DFT results

Task: estimate the r2SCAN+rVV10 result for a surface Si atom (bonded to 3 Si, and to S of the adsorbate; 0.2 Å below the adsorbate-free surface's top heavy atom) beside reacted MeSH (split into CH3S (on Si) and H (on Si)) on bare Si(100) p(2×2) surface with tilted dimers (θ = 0.85 nm⁻²) (remark: other products may be lower).
Answer: shortest Si–Si bond length 2.37 Å, longest Si-Si bond distance 2.40 Å and substrate–adsorbate bond distance d(Si–S) 2.13 Å

Task: estimate the r2SCAN+rVV10 result for a surface Si atom (bonded to 2 Si and 5 Ti; 2.2 Å below the surface's top heavy atom; one of 16 alike) of bare C54-TiSi2(001) (remark: the thin slab distorts; the surface is metastable, as it has a lower form).
Answer: shortest Si–Si bond length 2.43 Å, longest Si-Si bond distance 2.51 Å, distance from Si to its nearest bonded Ti neighbour 2.55 Å and maximum Si–Ti bond length 2.78 Å